Calculated properties

Ta2NbN3 (P-62m), Sb substituting for Nb, 1 in 6 by PBEsol → density of states within about 0.4 eV of the Fermi level 0.145 states/eV per atom